First-principles data

3R-MoSSe in R3m, sheet, 4 layers by HSE03 (remark: doubtful: the step to a band edge, which was taken from another method's bands, may not hold here) → VBM depth below vacuum 3.77 eV
WTeSe in Pm, two-dimensional crystal, 1L nanosheet by r2SCAN+rVV10 (remark: doubtful) → VBM depth below vacuum 4.94 eV
Hg2SSe in P3m1, (11-20) surface, 8.5 Å film by GGA-PBEsol → VBM depth below vacuum 5.53 eV
CdI2-type magnesium chloride, two-dimensional crystal, thickness of 2 layers by rev-vdW-DF2 → VBM depth below vacuum 8.31 eV
ZnSnO3 in C2/m, (100) surface, 19.0 Å film by PBE+D3(BJ) → VBM depth below vacuum 6.07 eV
TiS in P-6m2, (11-20) surface, 6.5 Å film by optB88-vdW → VBM depth below vacuum 4.15 eV
Pt₄SSe₇ in Pm, two-dimensional crystal, 1L nanosheet by GGA-PBEsol (remark: doubtful) → VBM depth below vacuum 5.69 eV
In₂BP₂As in I4̄m2, (100) facet, film thickness 3.8 Å by GGA-PBE → VBM depth below vacuum 4.29 eV